Computed values

HISS gives a (001) slab of gamma-MnO2 in C2/m (19.6 Å slab) (remark: not the ground state) a conduction band minimum below the vacuum level of 6.93 eV. As measured, MnO2 (β, P42/mnm) has an electron affinity of 5.29 eV (pyrolytic, n-type, high vacuum after heat treatment). SevenNet-0 (machine-learned potential) predicts that a (10-10) slab of Mn2Ge in P6_3/mmc (10.7 Å slab) has a γ_surf of 1.46 J/m2.